DFT results

Ni4N (space group P-43m), on the lattice of Mn4N by DFT-PBE → DOS within ~0.2 eV of E_F 0.878 states/eV per atom
GaInAsSb (space group No. 160), (0001)-plane biaxial strain: +1% by DFT-PBE → DOS within ~0.2 eV of E_F 0.114 states/eV per atom, E_strain 1.588 meV atom⁻¹, avg. in-plane stress (+ = tension) 0.836 GPa
FeSe (space group P4/nmm), -1.5% biaxial strain in the (001) plane by rev-vdW-DF2 (remark: doubtful) → DOS within ~0.2 eV of E_F 0.784 states/eV per atom, average Fermi velocity 2.450 10⁵ m/s, E_strain 4.167 meV atom⁻¹, avg. in-plane stress (+ = tension) -2.362 GPa
Si₃C₂ (space group No. 160) by DFT (LDA) → DOS within ~0.2 eV of E_F 0.155 states/eV per atom
TiSeS (space group P3m1) by PBE+D3(BJ) (remark: doubtful) → DOS within ~0.2 eV of E_F 0.273 states/eV per atom
CoFe₇ (space group No. 229) by DFT-r2SCAN → DOS within ~0.2 eV of E_F 0.562 states/eV per atom, spin polarisation in the vicinity of the Fermi level -51.89 %, maximum site-projected spin moment 2.653 μ_B
HfW2CN2 (space group P-3m1) by DFT-r2SCAN → DOS within ~0.2 eV of E_F 0.430 states/eV per atom
AgCo₂Ir (space group No. 123) by MS2 → DOS within ~0.2 eV of E_F 0.715 states/eV per atom, average Fermi velocity 4.148 10⁵ m/s, spin polarisation in the vicinity of the Fermi level -45.56 %, maximum site-projected spin moment 2.088 μ_B
Zn₅Cd₃ (space group No. 25), at 3 gigapascals by DFT (LDA) (remark: doubtful: it relaxed to a cell whose proportions differ from the given one's by over 8%) → DOS within ~0.2 eV of E_F 0.217 states/eV per atom
Al₂PAs (space group No. 166) by DFT-PBE → DOS within ~0.2 eV of E_F 0.327 states/eV per atom, average Fermi velocity 7.067 10⁵ m/s
Ga₂BaH₂ (space group No. 164), uniaxial strain ε = -3% along [0001] by DFT-PBEsol → DOS within ~0.2 eV of E_F 0.046 states/eV per atom, E_strain 2.751 meV atom⁻¹, uniaxial stress (tension positive) -1.528 GPa
LaZn3Si2 (space group P6/mmm) by DFT-PBEsol (remark: doubtful) → DOS within ~0.2 eV of E_F 0.456 states/eV per atom
Nb₂TiZrSi₄ (space group No. 25) by DFT (LDA) → DOS within ~0.2 eV of E_F 0.509 states/eV per atom
Ni₂MnCo₂Ru₅ (space group No. 123) by DFT-PBEsol → DOS within ~0.2 eV of E_F 1.434 states/eV per atom, spin polarisation in the vicinity of the Fermi level -32.75 %, maximum site-projected spin moment 2.505 μ_B
Mo₃TaN₄ (space group No. 10), +2.25% [001] uniaxial strain, lateral dimensions fixed by DFT (LDA) → DOS within ~0.2 eV of E_F 0.509 states/eV per atom
Sr2RuNbO6 (space group P4/mmm) by DFT (LDA) (remark: doubtful) → DOS within ~0.2 eV of E_F 0.299 states/eV per atom, spin polarisation in the vicinity of the Fermi level -2.02 %, maximum site-projected spin moment 0.549 μ_B